Simulation summary

amorphous SiO$_2$/largely crystalline HfO$_2$ stack with an Y–P oxide layer, 75% Y and 25% P | DFT-r2SCAN (remark: a learned potential made the glass) | ΔVt -0.339 V | thickness increase 2.918 Å | formation energy E$_f$ per cation (crystalline oxide reference) -0.375 eV
amorphous SiO$_2$/largely crystalline HfO$_2$ stack with an Hg–Mo oxide layer, 50% Hg and 50% Mo | DFT-r2SCAN (remark: a learned potential made the glass) | ΔVt -0.669 V | thickness increase 3.574 Å | formation energy E$_f$ per cation (crystalline oxide reference) -0.182 eV